Simulation summary

According to HSE, MgZn3O4 (space group Pmn2_1, #31) (carriers: both) (remark: or more) has a least vertical distance from the electrons' band to the next, near its edge, in HSE06 of 3 eV.

At the r²SCAN level, Mn2AlSi (space group I4/mmm, #139) shows a density of 5.32 g/cm³, an energy above competing phases of 33 meV/atom, a cohesive energy of 3.99 eV/atom and a states at Fermi level of 0.62 per eV per atom.

At the r²SCAN level, TaNbO4 (space group C2/m, #12) shows a shear modulus of 64 GPa and a Young's modulus of 172 GPa.

According to r²SCAN, L21 Co2HfAl has a share of sunlight that a flat surface absorbs of 52 %, a transmittance of daylight through a film 10 nm thick of 27 %, a plasmonic quality −ε1/ε2 at 633 nm of 0.00, a reflectance at 633 nm of 46 %, a mean ε2 of the transitions between bands from 800 to 2500 nm of 11.5 and a mean absorption of a small sphere in water from 700 to 1350 nm of 6.0 μm² per μm³.